First-principles data

r2SCAN run on SrLu2Se4 [Pnma] finished: volume = 27 Å^3/atom
r2SCAN run on yttrium oxycarbonate [C2/c] finished: bulk modulus B0 = 141 GPa
r2SCAN run on TaIr3Pd2 intermetallic [P-3m1] finished: bulk modulus B0 = 277 GPa
the study of doping limits (r2SCAN, against HSE06's band edges) run on SiSe2 [I-42d] finished: p-type Fermi-level pinning energy above the valence-band maximum = -0.40 eV, n-type pinning energy below the CBM = 0.18 eV, max(n-type doping limit below CBM, p-type doping limit above VBM) = 0.18 eV